Simulation summary

HISS predicts that the nitrogen-on-oxygen substitutional defect in amorphous indium-gallium-zinc oxide (In:Ga:Zn molar ratio of 5:1:6) (O site coordinated by two Zn (2.02, 2.24 Å) and two In (2.14, 2.36 Å) in the pristine host, Fermi level at CBM, relative to ½N2 and ½O2) (remark: a learned potential made the glass; not checked against measurements, and a related check on crystals missed; a single hole may be bound too weakly; one site in one model) has an energy of formation for charge state 0 of 4.79 eV.